{"formula": "gaseous PtMe3(OH)", "case": "name: hydroxotrimethylplatinum", "xc": "ωB97X-D3(BJ)", "zero point energy (ZPE) [eV]": 3.392}
{"formula": "gaseous W(vinyl)F5⁺", "case": "doublet, rearranged, cation of: pentafluoro(vinyl)tungsten", "xc": "ωB97X-D3(BJ)", "zero point energy (ZPE) [eV]": 1.526}
{"formula": "gaseous InMeF⁻", "case": "singlet, anion of: fluoro(methyl)indium", "xc": "ωB97X-D3(BJ)", "zero point energy (ZPE) [eV]": 0.939, "lowest harmonic frequency [1/cm]": 47, "harmonic wavenumber of the highest-frequency mode [1/cm]": 3080}
{"formula": "gaseous GePhCl3", "case": "name: trichloro(phenyl)germane", "xc": "ωB97X-D3(BJ)", "zero point energy (ZPE) [eV]": 2.624}
{"formula": "gaseous IrH(PF3)⁺", "case": "doublet, cation of: hydrido(trifluorophosphine)iridium", "xc": "ωB97X-D3(BJ)", "zero point energy (ZPE) [eV]": 0.519, "lowest harmonic frequency [1/cm]": 140, "harmonic wavenumber of the highest-frequency mode [1/cm]": 2450}
{"formula": "gaseous InCl(OMe)⁻", "case": "singlet, anion of: chloro(methoxo)indium", "xc": "ωB97X-D3(BJ)", "zero point energy (ZPE) [eV]": 1.115, "lowest harmonic frequency [1/cm]": 64, "harmonic wavenumber of the highest-frequency mode [1/cm]": 3017}
{"formula": "gaseous Ti(NMe2)(OH)3⁻", "case": "doublet, anion of: (dimethylamido)trihydroxotitanium", "xc": "ωB97X-D3(BJ)", "zero point energy (ZPE) [eV]": 3.219}
{"formula": "gaseous OsCl⁻", "case": "quintet, anion of: osmium monochloride", "xc": "ωB97X-D3(BJ)", "zero point energy (ZPE) [eV]": 0.016, "vibrational constant ωe [1/cm]": 260}
{"formula": "gaseous ZnMe(OSiH3)⁻", "case": "doublet, anion of: methyl(siloxo)zinc", "xc": "ωB97X-D3(BJ)", "zero point energy (ZPE) [eV]": 1.699}
{"formula": "gaseous TiCl(OH)⁻", "case": "doublet, anion of: chloro(hydroxo)titanium", "xc": "ωB97X-D3(BJ)", "zero point energy (ZPE) [eV]": 0.349}
{"formula": "gaseous GeCl(NMe2)2⁻", "case": "singlet, anion of: chlorobis(dimethylamido)germanium", "xc": "ωB97X-D3(BJ)", "zero point energy (ZPE) [eV]": 4.471}
{"formula": "gaseous SiMe2(OSiH3)", "case": "name: dimethyl(siloxo)silicon", "xc": "ωB97X-D3(BJ)", "zero point energy (ZPE) [eV]": 2.832}
{"formula": "gaseous FeCl(CO)4⁺", "case": "singlet, cation of: tetracarbonylchloroiron", "xc": "ωB97X-D3(BJ)", "remark": "a ground state's spin is unsure", "zero point energy (ZPE) [eV]": 0.970}
{"formula": "gaseous CH2Cl2", "case": "name: dichloromethane", "xc": "ωB97X-D3(BJ)", "zero point energy (ZPE) [eV]": 0.813, "lowest harmonic frequency [1/cm]": 290, "harmonic wavenumber of the highest-frequency mode [1/cm]": 3224}
{"formula": "gaseous YI⁺", "case": "doublet, cation of: yttrium monoiodide", "xc": "ωB97X-D3(BJ)", "zero point energy (ZPE) [eV]": 0.018, "vibrational constant ωe [1/cm]": 288}
{"formula": "gaseous Ir(Me-amd)⁺", "case": "doublet, cation of: (N,N'-dimethylacetamidinato)iridium", "xc": "ωB97X-D3(BJ)", "zero point energy (ZPE) [eV]": 3.590}